We ran rev-vdW-DF2//r²SCAN+rVV10 on (benzene)(1,3-cyclohexadiene)ruthenium adsorbed on amorphous SiO2 with 4.1 OH per nm² (coverage 0.69 per nm², intact) (remark: the same calculation in r2SCAN+rVV10 missed its lab check; one small patch, and a learned potential made the glass; the surface is metastable, as it has a lower form) and found that its adsorption energy (negative if bound) is -0.93 eV.
We ran r²SCAN+rVV10 on SiMe3(OMe) adsorbed on bare Ru(0001) (coverage 0.99 per nm², intact) (remark: this method missed its lab check) and found that its adsorption energy (negative if bound) is -1.04 eV.
We ran HSE06-D3//r²SCAN+rVV10 on WF6 adsorbed on fluorinated monoclinic HfO2(001), with 7.6 bridging F per nm² (coverage 0.95 per nm², intact) (remark: not checked against measurements; one of several forms of this termination; the surface is metastable, as it has a lower form) and found that its adsorption energy (negative if bound) is -1.30 eV.
We ran rev-vdW-DF2//r²SCAN+rVV10 on CH3 adsorbed on Si(100)-(2×1), with one Cl on each dimer atom (coverage 0.85 per nm², intact) (remark: not checked against measurements; a bond of the surface opens) and found that its adsorption energy (negative if bound) is -0.93 eV.
When SiH3 adsorbed on the fluorinated α-Al2O3(0001) surface with a bridging F density of 15.3 nm⁻² (coverage 0.73 per nm², intact) is calculated with HSE06-D3//r²SCAN+rVV10 (remark: not checked against measurements), the adsorption energy (negative if bound) is -0.24 eV.
When Si2H6 adsorbed on Mo(110) with an Br precoverage of 6.2 nm⁻² (1.12 nm² cell) is calculated with optB88-vdW//rev-vdW-DF2 (remark: the same calculation in rev-vdW-DF2 missed its lab check on clean surfaces; an adsorbed state may be short-lived; only a state on top of the layer, and a chemisorbed one may have been missed; it may split as it lands), the adsorption energy (negative if bound) is -0.45 eV.